compound & space group & case & functional & theoretical energy band gap [eV] \\
\hline
rhombohedral SrBi2PbO6 & R3 & - & DD-r2SCANH & 3.3 \\
trigonal Ga4NP3 & P3m1 & at 12 GPa & sX-LDA & 0.0 \\
rhombohedral As2Ga2S3Te3 & R3m & -1% biaxial strain parallel to (0001) & TM & 0.0 \\
monoclinic CaMg2S3 & C2/m & - & HSE & 4.2 \\